DFT results

When a neutral Rb interstitial in tetragonal NiRb$_3$F$_7$ [P4/mbm] (supercell size: 44 atoms) is calculated with HSE06, the theoretical widest gap near the Fermi level is 1.193 eV, the theoretical gap between filled and empty levels is 0.330 eV, the net spin moment of the cell is 1 μB and the largest spin moment on one atom is 0.833 μB.
When the (1 1 0) face of triclinic SnPdAg$_2$F$_8$ [P$\bar{1}$] (film 7.5 angstroms in thickness) is calculated with r2SCAN, the theoretical band gap is 1.37 eV.